- Al2O3/In-terminated InP(001), O atom (bonded to 1 Al at 1.77 Å and 2 In at 2.07 to 2.10 Å; 0.3 Å into the InP from the interface) in a stack: r2SCAN ΔSCF on HSE06 geometries (remark: atoms' shifts narrowly missed their lab check; one small model of the interface; includes this model's interface dipole) O 1s binding energy shift relative to the average inside the amorphous Al2O3 -1.31 eV
- SiO2 on the polar faces of Al0.25Ga0.75N, mean line of the regular N atoms inside the Al0.25Ga0.75N in a stack: PBEsol on HSE06 geometries (remark: one small model of the interface) σ of the initial-state N 1s core-level shifts over atoms 0.16 eV
- amorphous In-Ga-Zn oxide (In:Ga:Zn = 4:1:1), O atom (neighbours Zn at 1.93 Å (which has 4 O), Zn at 1.95 Å (5 O), In at 2.08 Å (5 O); 2.64 Å from the defect) at interstitial H (charge -1; as H on metal; nearest metals In at 1.8 Å, In at 1.9 Å, Zn at 3.1 Å, In at 3.3 Å and Ga at 3.3 Å): LAK ΔSCF on r2SCAN geometries (remark: not checked against measurements; a learned potential made the glass; usually not the lowest form at this charge; without the cell's charged background, about 0.2 eV higher per unit of positive charge) O 1s core-level binding energy shift relative to the O average in the defect-free film -1.07 eV
- TaCl5 on Si-terminated TaSi2(10-12): r2SCAN+rVV10//rev-vdW-DF2 (remark: the same calculation in rev-vdW-DF2 missed its lab check on binding energies) Gibbs adsorption energy within the harmonic approximation at 200 °C and 10 Pa -0.39 eV, Gibbs adsorption energy within the harmonic approximation at 300 °C and 10 Pa -0.10 eV, Gibbs adsorption energy within the harmonic approximation at 400 °C and 10 Pa 0.19 eV
- Ni3Sb [Pmmn], with the a axis shorter than b: LAK (remark: not checked against measurements) ρ₀λ product along a (constant mean free path approximation) 6.81 ×10⁻¹⁶ Ω m², b-axis ρ₀λ figure of merit in the constant-mean-free-path approximation 11.3 ×10⁻¹⁶ Ω m², c-axis ρ₀λ figure of merit in the constant-mean-free-path approximation 8.69 ×10⁻¹⁶ Ω m², product of bulk resistivity and electron mean free path, averaged over current directions, with constant mean free path 8.56 ×10⁻¹⁶ Ω m²
- hexafluorobutadiene adsorbed on Mo(110), with half a layer of O in threefold hollows (2×1), coverage 0.89 per nm², intact: vdW-DF2 (remark: not checked against measurements; a bond of the surface opens) adsorption energy (negative if bound) -0.53 eV
- Ce-doped polar orthorhombic (Pca2_1) ZrO2 with Ce on 6.25% of cation sites, the dopants filling adjacent cation planes normal to the polar phase's c axis in turn, stress-free, Zr30Ce2O64 cell, single domain, axis 1 the long one and 3 along the polarization as counted from fluorite: r2SCAN+rVV10 (remark: not checked against measurements) elastic constant C11 362 GPa, elastic constant C22 381 GPa, elastic constant C33 366 GPa, elastic constant C23 127 GPa, elastic constant C13 110 GPa, elastic constant C12 146 GPa
- alpha-GeSe [Pnma], interstitial Ru, with the pure elements as reservoirs: HSE06 (remark: a lower state may be missing; a hybrid suits this metal reservoir poorly; not checked against measurements) defect formation energy at mid-gap 0.91 eV, equilibrium charge state for a mid-gap Fermi level 0.00 e, formation energy (charge +2, Fermi level at VBM) -0.32 eV, formation energy (charge 0, Fermi level at VBM) 0.91 eV, formation energy (charge -1, Fermi level at VBM) 1.74 eV, formation energy (charge -2, Fermi level at VBM) 2.65 eV
- SiC [P6_3mc], γ-line for a rigid shift of 1/3[2-1-10] on the (0001) plane, 4H polytype, in the shuffle set, under 3% tensile strain along the plane's normal, counting the work against that constant stress: HSE06 on r2SCAN geometries (remark: not checked against measurements) unstable stacking fault energy γ_usf with relaxation only normal to the slip plane 4170 mJ/m²
- α-Al2O3 [R-3c], C on Al's site next to a vacancy of Al, charge +3, spin 5/2, about C1 symmetry, nucleus: C with 3 O at 1.28 to 1.29 Å, part of the defect, 6.48 Å from the atom with the most spin: HSE06 isotropic HFCC for ¹³C 0.01 MHz, dipolar part of the ¹³C hyperfine interaction, (A∥ − A_iso)/2 0.20 MHz, atomic spin population (Voronoi partitioning) 0.000 electrons
- amorphous multicomponent oxide with In, Ga and Zn cations in a mole ratio of 5:1:3, O atom (neighbours Ga at 1.83 Å (which has 4 O), In at 2.03 Å (5 O), In at 2.15 Å (6 O)), defect-free, quenched sample 3, 1 eV broadening, energy scale calibrated to ZnO's measured peak: LAK with a full core hole on r2SCAN geometries (remark: such values missed their lab check; a learned potential made the glass) leading-edge position of the O K-edge XAS at σ_abs = 0.25 Mb 531.99 eV, center of gravity of the O K-edge absorption from 528 to 548 eV 538.67 eV, O K-edge XAS peak position (1st of 3 peaks) 535.1 eV, absorption peak position E_peak at the O K edge (peak 2 of 3) 541.8 eV, E_peak (O K-edge absorption, peak 3 of 3) 545.7 eV
- gaseous SbH2(NCO), name: dihydrido(isocyanato)antimony: ωB97M-V without VV10//ωB97X-D3(BJ) (remark: not checked against measurements) orientationally averaged static electronic polarizability 9.51 Å3
- bixbyite In2O3 [Ia-3], point defect Ga_In, S6-symmetric In site, charge +2: PBEsol (remark: rough, as an atom is too loosely held to be harmonic) spring constant along the Ga–O axis for each of the 2 nearest O atoms 9.2 eV/Å², spring constant for stretching between gallium and the 3rd closest oxygen atom 10.5 eV/Å², Ga–O stretching force constant for the 4th nearest O atom 0.8 eV/Å², Ga–O stretching force constant for the 5th nearest O atom 0.2 eV/Å², Ga–O stretching force constant for the 6th nearest O atom 0.8 eV/Å²
- gas-phase dissociation RhCp(CO)(SMe2)⁺ → Rh(CO)(SMe2) + Cp⁺: ωB97M-V//ωB97X-D3(BJ) (remark: not checked against measurements) dissociation energy at 0 K 5.25 eV
- aqueous conversion of [Cu(S2O3)(H2O)3]⁻ (roughly seesaw, singlet, ligand bound by 1 S) to [Cu(S2O3)(H2O)]⁻ (linear, singlet, ligand bound by 1 S), balanced by liquid water; ligand, in any protonation state: thiosulfate: LC-ωPBE-D3(BJ)/SMD//B3LYP-D4 with no outer waters (remark: not checked against measurements) standard Gibbs free energy change at 25 °C -8.3 kJ/mol
- amorphous multicomponent oxide with In, Ga and Zn cations in a mole ratio of 1:1:4, O atom (neighbours Ga at 1.89 Å (which has 4 O), Zn at 1.91 Å (4 O), In at 2.13 Å (5 O); 2.3 Å from the defect) at an O vacancy (charge +2; the missing O was bonded to 1 In, 1 Ga and 1 Zn; nearest metals In at 2.3 Å, Zn at 2.5 Å, Ga at 2.7 Å, In at 3.4 Å and In at 3.5 Å): HSE06 ΔSCF on r2SCAN geometries (remark: not checked against measurements; a learned potential made the glass; without the cell's charged background, about 0.2 eV higher per unit of positive charge) O 1s core-level binding energy shift relative to the O average in the defect-free film 0.16 eV
- Si vacancy near the interface of pseudomorphic Si0.75Ge0.25 on Si(001), 4.8 Å into the Si from interface 1, at a site bonded to 4 Si: HSE06 (remark: one site in one model; one charge is only metastable; this method missed its lab check) energy of the +1/0 charge transition level above the valence-band maximum of silicon 0.16 eV, (+1/0) charge transition level below the CBM of Si 0.96 eV
- low-density amorphous structure of InGaZnO4 at 4.75 grams per cubic centimetre, Ga atom (bonded to 4 O at 1.83 to 1.89 Å), defect-free, quenched sample 2: r²SCAN (remark: such values missed their lab check; a learned potential made the glass; the sign means little, as η is near 1) ⁷¹Ga C_Q 15.6 MHz, η (EFG) 0.90
- isolated slab with 6 metal-atom layers built from bulk ferroelectric Pca21 HfO2 in the (001) orientation, polar axis c, with 1 × (O replaced by 2 F) on each face per 26 Å² cell, faces named by its polarization as cut: LDA on r2SCAN+rVV10 geometries (remark: not checked against measurements) energy of the parent bulk crystal relative to the bulk monoclinic (P21/c) phase 48.6 meV per cation
- AgMgY [P-62m], r2SCAN structure: HSE06 + Boltzmann transport with a constant mean free path (remark: not checked against measurements) three-axis average of the transverse orbital MR at a field-mean free path product of 100 T nm 2.0 %, three-axis average of the transverse orbital MR at a field-mean free path product of 1000 T nm 43 %, orbital contribution to the longitudinal magnetoresistance at Bλ = 100 T nm, averaged over x, y and z 1.1 %, orbital contribution to the longitudinal magnetoresistance at Bλ = 1000 T nm, averaged over x, y and z 18 %
- He + Y system (two neutral atoms in free space), lowest electronic state found, the interaction energy over the bare nuclei's repulsion: scalar-relativistic r2SCAN (remark: not checked against measurements) screening function χ at an internuclear separation of 0.07 Å 0.581, screening function χ at an internuclear separation of 0.1 Å 0.486, screening function χ at an internuclear separation of 0.125 Å 0.422, screening function χ at an internuclear separation of 0.15 Å 0.367, screening function χ at an internuclear separation of 0.2 Å 0.283, screening function χ at an internuclear separation of 0.25 Å 0.227
- Si0.5Ge0.5(100), with OH on each dimer's Si and H on its Ge, on alternate sides of the row, recoil ejection of GeH from the surface, kick along the outward normal to the group GeH as a whole, which has 1 Ge-Ge and 2 Ge-Si bonds to the surface and whose Ge lies 2.12 Å below the highest atom, 1.22 nm² cell at 0 K: RPBE on r2SCAN geometries (remark: not checked against measurements) frozen-geometry removal energy E_rem of neutral GeH 5.13 eV
- a-Si3N4 with 4.3 NH2/nm² and 4.3 NH/nm², C atom (in C2H4O; bonded to 3 H and C) of reacted MeCHO (inserted into a surface Si-N bond), coverage 0.86 per nm²: r2SCAN ΔSCF on r2SCAN+rVV10 geometries (remark: its lab check passed, but had no case like this; one small patch, and a learned potential made the glass; the surface is metastable, as it has a lower form; other products may be lower) EB(C 1s) (adsorbate-free surface E_vac = 0, calibrated to one experimental line) 289.22 eV
- wurtzite AlN [P63mc], V on Al's site, charge +2: PBEsol V self-force constant along the softest principal axis 31.4 eV/Å², on-site IFC of V (intermediate axis) 37.2 eV/Å², on-site force constant of V along the stiffest direction 37.2 eV/Å²